Q: What does r2SCAN+SOC give for WPd₃ in I4/mmm (keeping the NbPd₃ lattice)?
A: The density of electronic states g(E) within roughly 0.2 eV on either side of the Fermi level is 0.643 states/eV per atom and the Fermi-surface average of v_F is 3.835 10⁵ m/s.

Task: estimate the sX-LDA result for Sc3Te2Se in P-3m1 (-4.5% uniaxial strain along [0001]).
Answer: density of electronic states g(E) within roughly 0.2 eV on either side of the Fermi level 0.534 states/eV per atom